Computed values

Within r²SCAN, TiMoN2 (P-6m2) (on the lattice of ZrMoN2) is found to have a mean nearest-neighbour (NN) spacing of 2.102 Å and a ⟨d⟩ from the Ti site to its 5 NNs of 2.156 Å.
Within GGA-PBE, a sheet of Cu2MnBr6 (biaxial strain ε∥ = +0.75%) is found to have a mean nearest-neighbour (NN) spacing of 2.375 Å, a thickness d from the bottommost to the topmost atom of 2.975 Å, a minimum first-shell coordination distance d_min of Br of 2.357 Å and a longest Br–X distance (X = first-shell neighbor) of 2.517 Å.
Within GGA-PBE, a sheet of SbP (biaxial strain ε∥ = +1.5%) is found to have a mean nearest-neighbour (NN) spacing of 2.479 Å, a thickness d from the bottommost to the topmost atom of 2.422 Å, a minimum first-shell coordination distance d_min of Sb of 2.587 Å and a longest Sb–X distance (X = first-shell neighbor) of 2.830 Å.
A sheet of WTe2 (-3% uniaxial strain along a shortest lattice vector) was studied in GGA-PBEsol, where its mean nearest-neighbour (NN) spacing equals 2.700 Å, its thickness d from the bottommost to the topmost atom equals 3.664 Å, its minimum first-shell coordination distance d_min of W equals 2.700 Å, its longest W–X distance (X = first-shell neighbor) equals 2.719 Å and its in-plane strain perpendicular to the loading direction equals 0.406 %.
MoIr (R-3m) (+4.5% biaxial strain in the (0001) plane, other dimensions held) was studied in GGA-PBEsol, where its mean nearest-neighbour (NN) spacing equals 2.798 Å, its minimum first-shell coordination distance d_min of Ir equals 2.798 Å and its longest Ir–X distance (X = first-shell neighbor) equals 2.855 Å.
A sheet of Re2Se3S (lattice fixed to that of Ta2Se3S) was studied in GGA-PBE, where its mean nearest-neighbour (NN) spacing equals 2.471 Å, its thickness d from the bottommost to the topmost atom equals 3.295 Å and its ⟨d⟩ from the Re site to its 6 NNs equals 2.536 Å.
Sn2GeSiO8 (Cmmm) (+2.4% uniaxial strain along [001], other dimensions held) was studied in GGA-PBEsol, where its mean nearest-neighbour (NN) spacing equals 1.880 Å, its minimum first-shell coordination distance d_min of Ge equals 1.862 Å and its longest Ge–X distance (X = first-shell neighbor) equals 1.994 Å.
Within GGA-PBE, BaSrLaRuO6 (R3, #146) ((0001) in-plane biaxial strain of -4.5%, no out-of-plane cell relaxation) is found to have a mean nearest-neighbour (NN) spacing of 2.086 Å, a minimum first-shell coordination distance d_min of Ba of 2.593 Å and a longest Ba–X distance (X = first-shell neighbor) of 3.037 Å.
Within GGA-PBE, InAlAsSb (P3m1, #156) (lattice fixed to that of GaAlAsSb) is found to have a mean nearest-neighbour (NN) spacing of 2.549 Å and a ⟨d⟩ from the In site to its 4 NNs of 2.666 Å.
Within GGA-PBEsol, a sheet of HfSn2SSe5 (biaxial strain ε∥ = -1.5%) is found to have a mean nearest-neighbour (NN) spacing of 2.629 Å, a thickness d from the bottommost to the topmost atom of 3.326 Å, a minimum first-shell coordination distance d_min of S of 2.495 Å and a longest S–X distance (X = first-shell neighbor) of 2.690 Å.
Within GGA-PBEsol, Y3ScO6 (R3, #146) (lattice fixed to that of Y3AlO6) is found to have a mean nearest-neighbour (NN) spacing of 2.098 Å and a ⟨d⟩ from the Sc site to its 6 NNs of 2.080 Å.
Within r²SCAN, Zn5HgS6 (P3m1, #156) (lattice fixed to that of Cd5HgS6) is found to have a mean nearest-neighbour (NN) spacing of 2.500 Å and a ⟨d⟩ from the Zn site to its 4 NNs of 2.528 Å.
A sheet of VSeTe was studied in GGA-PBE, where its mean nearest-neighbour (NN) spacing equals 2.575 Å, its thickness d from the bottommost to the topmost atom equals 3.534 Å, its unit cell dimension a equals 3.462 Å, its length of lattice vector b equals 6.002 Å and its ⟨d⟩ from the V site to its 6 NNs equals 2.614 Å.
Within GGA-PBE, InGaN2 (P3m1, #156) (-4.5% axial strain along [1-100] at fixed cross-section) is found to have a mean nearest-neighbour (NN) spacing of 1.986 Å, a minimum first-shell coordination distance d_min of N of 1.925 Å and a longest N–X distance (X = first-shell neighbor) of 2.171 Å.
TiS (P-6m2) (+2% uniaxial strain along [0001], other dimensions held) was studied in GGA-PBEsol, where its mean nearest-neighbour (NN) spacing equals 2.470 Å, its minimum first-shell coordination distance d_min of S equals 2.470 Å and its longest S–X distance (X = first-shell neighbor) equals 2.470 Å.
MoVS4 (P-6m2, #187) ((0001) in-plane biaxial strain of +1%, no out-of-plane cell relaxation) was studied in PBE+D3(BJ), where its mean nearest-neighbour (NN) spacing equals 2.380 Å, its minimum first-shell coordination distance d_min of Mo equals 2.404 Å and its longest Mo–X distance (X = first-shell neighbor) equals 2.404 Å.
ZrGeO4 (P-4m2, #115) was studied in GGA-PBE (remark: doubtful), where its mean nearest-neighbour (NN) spacing equals 1.957 Å and its ⟨d⟩ from the Zr site to its 4 NNs equals 1.985 Å.
Within PBE+D3(BJ), In4Te2SeS (P3m1, #156) is found to have a mean nearest-neighbour (NN) spacing of 2.724 Å, a unit cell dimension a of 4.160 Å, a lattice parameter c of 16.78 Å and a ⟨d⟩ from the In site to its 4 NNs of 2.749 Å.
Within GGA-PBE, PbSnO3 (Amm2, #38) (-3% axial strain along [001] at fixed cross-section) is found to have a mean nearest-neighbour (NN) spacing of 2.108 Å, a minimum first-shell coordination distance d_min of Sn of 2.020 Å and a longest Sn–X distance (X = first-shell neighbor) of 2.095 Å.
A sheet of TiF3 (biaxial strain ε∥ = -2%) was studied in r²SCAN, where its mean nearest-neighbour (NN) spacing equals 1.978 Å, its thickness d from the bottommost to the topmost atom equals 2.053 Å, its minimum first-shell coordination distance d_min of F equals 1.978 Å and its longest F–X distance (X = first-shell neighbor) equals 1.978 Å.
Within GGA-PBE, MnHfO3 (R3c, #161) ((0001) in-plane biaxial strain of +1.5%, no out-of-plane cell relaxation) is found to have a mean nearest-neighbour (NN) spacing of 2.084 Å, a minimum first-shell coordination distance d_min of Hf of 2.072 Å and a longest Hf–X distance (X = first-shell neighbor) of 2.165 Å.
CrMoO6 (Pmm2, #25) (lattice fixed to that of WMoO6) was studied in GGA-PBE (remark: doubtful), where its mean nearest-neighbour (NN) spacing equals 1.768 Å and its ⟨d⟩ from the Cr site to its 5 NNs equals 1.826 Å.
Ru8N5 (P4/mmm, #123) (lattice fixed to that of Ta8N5) was studied in GGA-PBEsol, where its mean nearest-neighbour (NN) spacing equals 2.130 Å and its average distance from the Ru site to its first coordination shell equals 2.186 Å.
Within r²SCAN, In2AlNAs2 (Imm2) (+2.4% shear strain between [001] and [010]) is found to have a mean nearest-neighbour (NN) spacing of 2.327 Å, a minimum first-shell coordination distance d_min of In of 2.294 Å and a longest In–X distance (X = first-shell neighbor) of 2.587 Å.
Cs2SnBr3I3 (Fmm2) (+2.4% biaxial strain in the (100) plane, other dimensions held) was studied in GGA-PBE, where its mean nearest-neighbour (NN) spacing equals 3.079 Å, its minimum first-shell coordination distance d_min of Br equals 2.670 Å and its longest Br–X distance (X = first-shell neighbor) equals 2.682 Å.
Within PBE+D3(BJ), W2Mo2S3Se5 (P3m1, #156) ((0001) in-plane biaxial strain of +1.5%, no out-of-plane cell relaxation) is found to have a mean nearest-neighbour (NN) spacing of 2.479 Å, a minimum first-shell coordination distance d_min of Mo of 2.421 Å and a longest Mo–X distance (X = first-shell neighbor) of 2.536 Å.
Within GGA-PBEsol, a sheet of WMoTe4 (biaxial strain ε∥ = +2%) is found to have a mean nearest-neighbour (NN) spacing of 2.721 Å, a thickness d from the bottommost to the topmost atom of 3.564 Å, a minimum first-shell coordination distance d_min of Te of 2.720 Å and a longest Te–X distance (X = first-shell neighbor) of 2.724 Å.
Within GGA-PBE, HfZrN2 (P4/mmm, #123) (lattice fixed to that of HfTiN2) is found to have a mean nearest-neighbour (NN) spacing of 2.202 Å and a ⟨d⟩ from the Zr site to its 6 NNs of 2.208 Å.
CdZn3 (Pmm2, #25) (+1.6% axial strain along [010] at fixed cross-section) was studied in GGA-PBE, where its mean nearest-neighbour (NN) spacing equals 2.782 Å, its minimum first-shell coordination distance d_min of Zn equals 2.748 Å and its longest Zn–X distance (X = first-shell neighbor) equals 3.339 Å.
Within GGA-PBEsol, AlN (-2.4% axial strain along [11-20] at fixed cross-section) is found to have a mean nearest-neighbour (NN) spacing of 1.873 Å, a minimum first-shell coordination distance d_min of N of 1.873 Å and a longest N–X distance (X = first-shell neighbor) of 1.893 Å.
MnFeC2O6 (R-3, #148) ((0001) in-plane biaxial strain of +3%, no out-of-plane cell relaxation) was studied in GGA-PBE, where its mean nearest-neighbour (NN) spacing equals 1.491 Å, its minimum first-shell coordination distance d_min of O equals 1.303 Å and its longest O–X distance (X = first-shell neighbor) equals 1.303 Å.
Within GGA-PBE, ZnPbPSb (Pmm2, #25) (lattice fixed to that of ZnSnPSb) is found to have a mean nearest-neighbour (NN) spacing of 2.513 Å and a ⟨d⟩ from the Pb site to its 4 NNs of 2.754 Å.